| Formula | Space group | System | Functional | Remark | Result |
|---|---|---|---|---|---|
| purple plague (gold dialuminide) | Fm3̄m | at 4 GPa | DFT (LDA) | - | density of states within about 0.2 eV of the Fermi level 0.298 states/eV per atom; mean Fermi velocity 10.93 10⁵ m/s |
| orthorhombic Ta₂IrCo₅ | Amm2 | -3.6% biaxial strain in the (010) plane | DFT-PBEsol | - | density of states within about 0.2 eV of the Fermi level 0.961 states/eV per atom; energy relative to the unstrained cell 52.64 meV/atom; mean in-plane stress, positive in tension -18.45 GPa |
| niobium(IV) sulfide | - | nanosheet | rev-vdW-DF2 | - | density of states within about 0.2 eV of the Fermi level 0.885 states/eV per atom; mean in-plane Young's modulus of the sheet 91.64 N/m |
| BaCuPbO4 | I4mm | - | DFT-r2SCAN | - | density of states within about 0.2 eV of the Fermi level 0.354 states/eV per atom |
| TaPtS4 | P2/m | at 6 GPa | PBE+D3(BJ) | - | density of states within about 0.2 eV of the Fermi level 0.586 states/eV per atom |
| trigonal RuIrNiSi₆ | P3m1 | - | DFT-PBEsol | - | density of states within about 0.2 eV of the Fermi level 0.378 states/eV per atom |
| trigonal ZrTaTe₄ | P3̄m1 | - | r2SCAN+rVV10 | - | density of states within about 0.2 eV of the Fermi level 0.519 states/eV per atom |
| rhombohedral nickel monoaluminide | R3̄m | started as C2/m | DFT (LDA) | - | density of states within about 0.2 eV of the Fermi level 0.403 states/eV per atom; mean Fermi velocity 6.264 10⁵ m/s |
| rhombohedral Zr₃C₂ | R3m | - | DFT (LDA) | doubtful | density of states within about 0.2 eV of the Fermi level 0.382 states/eV per atom |
| trigonal LaY₂TiO₆ | P3m1 | - | DFT-PBEsol | - | density of states within about 0.2 eV of the Fermi level 0.210 states/eV per atom; spin polarisation near the Fermi level 99.52 %; largest spin moment on one atom 0.836 μB |
| Bi2MnFeO6 | R3 | - | LAK | - | density of states within about 0.2 eV of the Fermi level 0.421 states/eV per atom; spin polarisation near the Fermi level -24.46 %; largest spin moment on one atom 3.776 μB |
| rhombohedral ordered Sn₀.₂₅Si₀.₂₅Ge₀.₅ | R3m | +1.6% uniaxial strain along [0001] | DFT (LDA) | - | density of states within about 0.2 eV of the Fermi level 0.081 states/eV per atom |